First-principles data

Formula & Space group & Method & Remark & Result \\
\hline
Ge$_{2}$Se$_{3}$S & Cm & r²SCAN+rVV10 & - & ΔE$_{hull}$ 43 meV per atom; atomisation energy per atom 3.50 eV atom⁻¹; mass per unit volume 4.05 g cm⁻³ \\
Zn$_{3}$CuSr$_{2}$ & Fmmm & r2SCAN & - & reflectance at 450 nm 67 %; reflectance at 550 nm 67 %; reflectance at 633 nm 66 %; reflectance at 650 nm 68 % \\
NiCdK$_{2}$F$_{6}$ & Fm$\bar{3}$m & r²SCAN+U & - & conduction-band density-of-states effective mass 0.51 m_e; effective density of states in the conduction band at 300 K 9.2e+18 cm⁻³; energy difference from the first conduction band to the next with the same spin 0.56 eV; valence-band hole effective mass 1.2 m_e; hole DOS effective mass 2.5 m_e; effective density of states in the valence band at 300 K 9.7e+19 cm⁻³ \\
La$_{2}$BC & C2/m & r²SCAN+rVV10 & - & lanthanum 5d density of states at the Fermi energy per eV per lanthanum atom 0.84; lanthanum 4f density of states at the Fermi energy per eV per lanthanum atom 0.083; boron 2p density of states at the Fermi energy per eV per boron atom 0.23; carbon 2p density of states at the Fermi energy per eV per carbon atom 0.21 \\
La2Pt4Zn3In & P-4m2 & r2SCAN & - & interband contribution to ε$_{2}$ at 3 eV 12; interband contribution to ε$_{2}$ at 5 eV 6.6 \\
Sr3Al2ZrO8 & P-3m1 & HSE06 & - & computed energy band gap 5.06 eV \\
Ba$_{5}$TeSe$_{4}$ & Immm & r²SCAN+rVV10 & - & effective hole mass parallel to b 0.49 m_e; effective hole mass parallel to a 0.95 m_e; m$_{h}$* along c 1.9 m_e \\
Mg$_{6}$GeO$_{8}$ & Fm$\bar{3}$m & HSE06 & - & computed minimum direct band gap 6.18 eV; computed band gap with SOC 6.17 eV \\
Na2MnRh2S6 & C2/m & r2SCAN & - & magnetic moment 0.00 μB/atom \\
Hf2TaBi & P4/mmm & r2SCAN & - & ρ × λ (worst axis) 16.7 ×10⁻¹⁶ Ω m² \\
Ni3VTe4 & P-43m & r2SCAN & - & E$_{f}$ -0.26 eV atom⁻¹ \\
SnTiF$_{6}$ & C2/c & r2SCAN & - & second-order elastic constant C$_{46}$ 14.3 GPa \\
Mo$_{2}$ScYC$_{3}$ & Cm & r2SCAN & - & average Bader charge of Y 1.71 e; average Bader charge of Sc 1.68 e; average Bader charge of Mo 0.90 e; average Bader charge of C -1.73 e \\
Y$_{3}$CeRb$_{4}$Te$_{8}$ & R$\bar{3}$m & r²SCAN+rVV10 & - & ΔE$_{hull}$ 3 meV per atom; atomisation energy per atom 4.20 eV atom⁻¹; mass per unit volume 4.89 g cm⁻³; ΔH$_{f}$ (incl. SOC) -1.650 eV atom⁻¹ \\
Ca2Ga3 & Fdd2 & r2SCAN & - & volume per atom 22.8 A^3/atom \\
NpSc$_{2}$Ag$_{2}$Se$_{6}$ & C2/m & r²SCAN+rVV10 & - & Ag-site V$_{zz}$ -6.45 ×10²¹ V/m²; (V$_{xx}$ − V$_{yy}$)/V$_{zz}$ at the Ag site 0.67; Sc-site V$_{zz}$ 0.74 ×10²¹ V/m²; (V$_{xx}$ − V$_{yy}$)/V$_{zz}$ at the Sc site 0.13; Sc quadrupolar coupling constant C$_{Q}$ (absolute value) 3.91 MHz; highest pure quadrupole resonance frequency of scandium 0.836 MHz \\
NiGeF6 & R-3 & r²SCAN+U & - & Bader volume averaged over Ni sites 8.7 Å³; Bader volume averaged over Ge sites 5.4 Å³; Bader volume averaged over F sites 13.0 Å³ \\
NpBa$_{2}$LiO$_{6}$ & C2/m & r2SCAN & - & computed E$_{g}$^dir (with SOC) 0.89 eV \\
beryllium selenide & P4$_{2}$/mnm & r²SCAN+SOC & - & magnitude of the valence-band spin splitting 0.00 meV; valence-band spin-splitting strength α$_{v}$ 0.00 eV Å; energy separation of the spin-split conduction bands 0.00 meV; conduction-band spin-splitting coefficient α 0.00 eV Å \\
LaIrGa5 & P4/mmm & r2SCAN & - & La-site V$_{zz}$ -1.18 ×10²¹ V/m²; (V$_{xx}$ − V$_{yy}$)/V$_{zz}$ at the La site 0.00; La quadrupolar coupling constant C$_{Q}$ (absolute value) 5.86 MHz; highest pure quadrupole resonance frequency of lanthanum 1.26 MHz \\
C$_{14}$H$_{16}$CdN$_{10}$O$_{8}$ & P$\bar{1}$ & r²SCAN+rVV10 & - & E$_{f}$ -0.38 eV atom⁻¹ \\
VNiPt6 & P4/mmm & r2SCAN & - & bulk modulus B$_{0}$ 243 GPa \\
TlVO$_{5}$Te & Pna2$_{1}$ & r2SCAN & - & Te-site V$_{zz}$ -50.1 ×10²¹ V/m²; (V$_{xx}$ − V$_{yy}$)/V$_{zz}$ at the Te site 0.18 \\
TiInSbO$_{6}$ & P$\bar{3}$1c & HSE06 & - & computed minimum direct band gap 4.35 eV; computed band gap with SOC 4.29 eV; computed E$_{g}$^dir (with SOC) 4.35 eV \\
CuNi5Se8 & F-43m & r2SCAN & - & number of electrons in occupied 3d states per Cu atom 9.6; occupied Cu 3d band center relative to the Fermi level -2.98 eV; number of electrons in occupied 3d states per Ni atom 8.6; occupied Ni 3d band center relative to the Fermi level -2.63 eV; number of electrons in occupied 4p states per Se atom 4.5; occupied Se 4p band center relative to the Fermi level -3.93 eV \\
NiHg$_{2}$F$_{8}$ & C2/m & r²SCAN+U+rVV10 & - & ΔE$_{hull}$ 11 meV per atom; mass per unit volume 7.24 g cm⁻³; ΔH$_{f}$ (incl. SOC) -1.593 eV atom⁻¹ \\
IrAg$_{3}$Br$_{8}$ & R$\bar{3}$m & r²SCAN+rVV10 & - & interband contribution to ε$_{2}$ at 3 eV 0.83; interband contribution to ε$_{2}$ at 5 eV 3.3 \\
InSrGe & P6$_{3}$/mmc & r2SCAN & - & number of electrons in occupied 5s states per In atom 1.2; occupied In 5s band center relative to the Fermi level -6.14 eV; number of electrons in occupied 5p states per In atom 2.3; occupied In 5p band center relative to the Fermi level -3.09 eV; number of electrons in occupied 4s states per Ge atom 1.4; occupied Ge 4s band center relative to the Fermi level -8.67 eV \\
YRbCs$_{2}$Br$_{6}$ & P2$_{1}$/c & r²SCAN+rVV10 shifted to the HSE06 gap & - & RI (long-wavelength limit) 1.69; electronic contribution to the dielectric constant 2.87; n at 589 nm 1.72; optical anisotropy Δn in the long-wavelength limit 0.008; Δn at 589 nm 0.008; ν$_{d}$ 34 \\
K2NaAlSb2 & Ibam & r²SCAN+rVV10 & - & effective electron mass in the c direction 0.54 m_e; effective mass of electrons along the crystallographic a axis 0.68 m_e; electron effective mass along [010] 0.77 m_e \\
PbAs2O6 & P63/mcm & HSE06 & - & computed minimum direct band gap 4.29 eV; computed band gap with SOC 3.76 eV; computed E$_{g}$^dir (with SOC) 4.09 eV \\
Dy(OH)2Br & P21/m & r²SCAN+rVV10 shifted to the HSE06 gap & 4f levels left out & E$_{onset}$ (direct absorption, α = 1/μm) 5.91 eV; computed absorption threshold measured from the band-gap energy 0.71 eV; E$_{onset}$ (direct absorption, α = 10/μm) 6.27 eV; direct absorption coefficient at 589 nm 0.00 per μm; ideal solar cell efficiency η (thickness L = 0.5 μm, direct absorption) 0.0 % \\